With ωB97M-V/C-PCM//B3LYP-D4, we obtain for HF2⁻ attack on Si(SiH3)3–Cl (molecular model of silicon after a halogen etch) in water with rupture of the Si–Cl bond (3 added explicit waters, c(etchant) = 1 mol/L, associative path instead of the lowest path located) (remark: this method missed its lab check; rough, as a constrained structure stands in for a saddle) an effective activation Gibbs energy at 25 °C (maximum rise above the lowest preceding minimum, reactants included) of 56.7 kJ/mol.

Calculations on the aqueous cleavage of the Si-O bond of Si(OSiH3)2(SiH3)-OSiH3 (a cluster model of silicon's native oxide) by HF2⁻ (3 additional explicit H₂O, etchant at 1 mol L⁻¹, associative reaction path) with LC-ωPBE-D3(BJ)/SMD//B3LYP-D4 (remark: this method missed its lab check) yield an effective activation Gibbs energy at 25 °C (maximum rise above the lowest preceding minimum, reactants included) of 59.1 kJ/mol and a log10 of the per-bond transition state theory rate in s⁻¹ at 25 °C in 1 M etchant of 2.4.

With ωB97M-V/C-PCM//B3LYP-D4, we obtain for the H3PO4-aided Si-O hydrolysis step in aqueous etching of Ti silicate (cluster model Si(OH)3-OTi(OH)3) (3 added explicit waters, c(etchant) = 1 mol/L, associative path instead of the lowest path located) (remark: this method missed its lab check; the metal has fewer neighbors than in many solids, so may react far more easily than its film; the metal may hold too few waters; forms with a further bridge, which can be much lower, were left out) an effective activation Gibbs energy at 25 °C (maximum rise above the lowest preceding minimum, reactants included) of 99.6 kJ/mol.

With ωB97M-V/SMD//B3LYP-D4, we obtain for the oxidative attack of aqueous HO2⁻ on the Ga–P bond of the Ga(OH)2(H2O)–PH2 cluster model of GaP (extra explicit H2O: 3, etchant: 1 mol/L, reaction type: multistep oxidation) (remark: this method missed its lab check; B3LYP-D4 and ωB97M-V disagree, so the saddle may be misplaced; probably too high, as this functional overestimates saddles with a long O-O bond; the metal has fewer neighbors than in many solids, so may react far more easily than its film; the metal may hold too few waters; ωB97M-V's barriers on metals are below measured ones) an effective activation Gibbs energy at 25 °C (maximum rise above the lowest preceding minimum, reactants included) of 106.8 kJ/mol and a log10 of the per-bond transition state theory rate in s⁻¹ at 25 °C in 1 M etchant of -5.9.

Calculations on the breaking of the Al–O bond in the [Al(OH)3-OSi(OH)3]⁻ cluster model of aluminum silicate by aqueous HF2⁻ (extra explicit waters: 3, etchant: 1 M, path: new group binds to the metal first) with PBE0-D3(BJ)/SMD//B3LYP-D4 (remark: this method missed its lab check; continuum solvation is poor at so high a charge; the metal has fewer neighbors than in many solids, so may react far more easily than its film; the metal may hold too few waters; ωB97M-V's barriers on metals are below measured ones; forms with a further bridge, which can be much lower, were left out) yield an effective activation Gibbs energy at 25 °C (maximum rise above the lowest preceding minimum, reactants included) of 47.4 kJ/mol and a log10 of the per-bond transition state theory rate in s⁻¹ at 25 °C in 1 M etchant of 4.5.

Calculations on the breaking of the silicon-silicon bond in Si(SiH3)F2-SiH3 (a molecular model of silicon) by the H2F3⁻ ion in water (3 added explicit waters, c(etchant) = 1 mol/L, associative path instead of the lowest path located) with r²SCAN-D4/SMD//B3LYP-D4 (remark: this method missed its lab check; rough, as a constrained structure stands in for a saddle) yield an effective activation Gibbs energy at 25 °C (maximum rise above the lowest preceding minimum, reactants included) of 65.2 kJ/mol.

With DLPNO-CCSD(T)/CBS//B3LYP-D4 plus ωB97M-V/SMD solvation, we obtain for the aqueous cleavage of the Si-O bond of SiF3-OSiH3 (a cluster model of SiO2) by H3PO4 (3 further explicit waters, etchant at 1 mol/L, associative path) (remark: this method missed its lab check) an effective activation Gibbs energy at 25 °C (maximum rise above the lowest preceding minimum, reactants included) of 67.0 kJ/mol and a log10 of the per-bond transition state theory rate in s⁻¹ at 25 °C in 1 M etchant of 1.1.

With LC-ωPBE-D3(BJ)/SMD//B3LYP-D4, we obtain for F⁻ attack on Si(OH)2F-H in water with cleavage of the Si–H bond (3 added explicit waters, c(etchant) = 1 mol/L, associative path instead of the lowest path located) (remark: this method missed its lab check) an effective activation Gibbs energy at 25 °C (maximum rise above the lowest preceding minimum, reactants included) of 97.6 kJ/mol.